Calculated properties

At the r²SCAN level, a self-localized hole in orthorhombic BaMgTe2O7 in #40 shows a trapping energy of 0.63 eV, a level above valence band of 2.02 eV, a distortion energy of 1.39 eV and a hopping barrier of 0.25 eV.
According to r2SCAN with HSE06 band edges, nickel on the gallium site in monoclinic RbGaCr2O8 in #12 has an emission width at 300 K (electron capture at charge 0) of 0.62 eV.
According to HSE, the (10-10) surface of trigonal BaCu2GeS4 in #152 (S-terminated, with Cu, S and BaGe beneath, from the bulk band edges) has an electron affinity of 2.9 eV.
At the r2SCAN with HSE06 band edges level, a native lanthanum interstitial in CaFe2O4-type BaLa2O4 (growth conditions giving the lowest defect formation energy) (remark: further charges may be stable) shows a formation energy with Fermi level at valence band top (charge +3) of -6.24 eV.